DFT-HSE06 gives Li2NiFeO4 in P2/m a max. atomic moment of 4.00 μB, a saturation magnetization of 0.00 T and a FM stabilisation energy against the most favourable competing order of -1 meV per magnetic atom. r2SCAN+rVV10 gives TlLaP2Se6 in P21 a magnetic moment per atom of 0.0 μB/atom. DFT-HSE06 predicts that NaMnF3 in Pnma has a computed smallest valence-to-conduction band separation at the same k-point of 5.03 eV and a ρ of 3.49 g/cm3. Experiment gives it a density of 3.508 g/cm³ (X-ray density). PBEsol against the same mixture predicts that K$_2$PtBr$_4$ in P4/mmm, #123 (compare: mixture) has a ΔE vs. competing-phase mixture (PBEsol) of 31 meV/atom. DFT-r2SCAN gives YNi4Hg in F-43m (remark: the magnetic order is undecided) a max. atomic moment of 0.23 μB, a saturation magnetization of 0.10 T, a magnitude of the spin polarization at the Fermi level of 36 % and a FM stabilisation energy against the most favourable competing order of 3 meV per magnetic atom. DFT-r2SCAN predicts that EuRe$_4$B$_4$ in P4$_2$2$_1$2, #94 has a bulk modulus K of 258 GPa. DFT-PBE gives WBe$_2$ in Fd$\bar{3}$m, #227 a magnetic moment per atom of 0.0 μB/atom. DFT-r2SCAN predicts that Cs$_2$MnCrS$_4$ in C2, #5 has a mean atomic volume of 31 Å³ per atom.